Ba2Cu2O3 (C2/m, #12), (100) surface plane, film 12.9 angstroms in thickness; r²SCAN; ionization potential: 3.5 eV
TiCoSn (Pnma), (100) surface, 12.4 Å film; optPBE-vdW; density of states within about 0.2 eV of the Fermi level: 0.664 states/eV per atom
CsVS2O8 (P-3, #147), S_{i}^{0} defect, supercell of 36 atoms; r²SCAN; largest shift of a host atom: 1.465 Å
LuSbI6 (C2); r²SCAN+D4; formation energy: -1.2 eV per atom